With DFT (r2SCAN), we obtain for MgZn2BeTe4 [I-4] a bulk modulus B0 of 48 GPa. With DFT (r2SCAN), we obtain for YFeAl [Pnma] a V/N of 19.6 Å³/atom.